compound; case; theory; remark; result
amorphous silicon oxycarbide with 9% C and no H (modelled as Si42C10O64); reaction Si-O + HBr → Si-Br + H-O of one molecule with one Si-O bond, at one 1.66 Å bond picked as typical, with the attacked Si bonded to 3 O and 1 C, and the leaving O to 2 Si at an angle of 129° to the bond, at the transition state; r²SCAN+rVV10; "the glass is a bond-switching model; the attacked bond doesn't fully break"; "Bader charge on the attacked Si atom 3.00 e; Bader charge q(O) of the leaving atom -1.55 e; Bader charge q of the Br from the incoming molecule -0.60 e; Bader charge of the transferred hydrogen 0.64 e"
Si52N56H16 supercell representing Si-rich amorphous SiN:H with 13 at% H; reaction Si-H + H2 → Si-H + H2 of one molecule with one Si-H bond, at one 1.5 Å bond picked for a low transition state, with the attacked Si bonded to 1 H, 1 N and 2 Si, and the leaving H to 1 Si, in the product; r²SCAN+rVV10; "the glass is a bond-switching model; the search may have missed a lower form"; "Bader charge on the attacked Si atom 1.44 e; partial charge (Bader) on the attacking H of the molecule -0.65 e"
Si40O70 model of amorphous SiOₓ with x = 1.75; reaction Si-Si + HCl → Si-Cl + H-Si of one molecule with one Si-Si bond, reactant complex, at a typical 2.38 Å Si–Si bond, attacked Si bonded to 3 O and 1 Si, leaving Si to 3 O and 1 Si at 107°, 108° and 118° to the bond; r²SCAN+rVV10; the glass is a bond-switching model; "Bader charge on the attacked Si atom 2.46 e; Bader charge q(Si) of the leaving atom 2.53 e; Bader charge q of the Cl from the incoming molecule -0.33 e; Bader charge of the transferred hydrogen 0.33 e"
a-Na2Si2O5; reaction Si-O + HF → Si-F + H-O of one molecule with one Si-O bond, transition state for attack on a representative 1.61 Å Si–O bond, attacked Si coordinated by 4 O, leaving O by 2 Si at 162° to that bond; r²SCAN+rVV10; "a learned potential made the glass; other bonds change too; leaves out any barrier to the bond's final parting; a higher saddle may lie on the way"; "Bader charge on the attacked Si atom 3.27 e; Bader charge q(O) of the leaving atom -1.57 e; Bader charge q of the F from the incoming molecule -0.84 e; Bader charge of the transferred hydrogen 0.70 e"
a-Si:H with C_H = 10 at.% (simulation cell: H12Si108); reaction Si-H + HBr → Si-Br + H2 of one molecule with one Si-H bond, at one 1.49 Å bond picked for a low transition state, with the attacked Si bonded to H at 1.49, Si at 2.32, Si at 2.32 and Si at 2.35 Å, and the leaving H to 1 Si, before the molecule comes; r²SCAN+rVV10; a learned potential made the glass; "Bader charge on the attacked Si atom 0.60 e; Bader charge q(H) of the leaving atom -0.63 e"
porous organosilicate glass (SiCOH) with a CH3:Si ratio of 2:3 (Si27C18O45H54 model); reaction Si-CH3 + CH3OH → Si-OCH3 + CH4 of one molecule with one Si-CH3 bond, before reaction, with the molecule sitting by one 1.83 Å bond taken as typical, where the attacked silicon bonds to 3 O and 1 C and the departing carbon to 3 H and 1 Si, making angles of 110°, 110° and 112° with the bond; r²SCAN+rVV10; the glass is a bond-switching model; "Bader charge on the attacked Si atom 3.16 e; Bader charge q(C) of the leaving atom -0.75 e; Bader charge q of the O from the incoming molecule -1.19 e; Bader charge of the transferred hydrogen 0.62 e"
hybrid organosilica glass (SiCOH) with CH2 substituted for one in four bridging oxygens (simulation cell Si32C16O48H32); reaction Si-O + CH3OH → Si-OCH3 + H-O of one molecule with one Si-O bond, unperturbed host, one bond chosen as typical (1.62 Å): attacked Si coordinated by 3 O and 1 C, leaving O by 2 Si, angle to the bond 143°; r²SCAN+rVV10; the glass is a bond-switching model; "Bader charge on the attacked Si atom 3.16 e; Bader charge q(O) of the leaving atom -1.65 e"
hydrogenated a-SiCN containing 21 atom % H (Si46N32C26H28 supercell); reaction Si-N + HCl → Si-Cl + H-N of one molecule with one Si-N bond, at one 1.73 Å bond picked as typical, with the attacked Si bonded to 1 H, 2 N and 1 C, and the leaving N to 3 Si at angles of 123° and 126° to the bond, before the molecule comes; r²SCAN+rVV10; the glass is a bond-switching model; "Bader charge on the attacked Si atom 2.92 e; Bader charge q(N) of the leaving atom -2.35 e"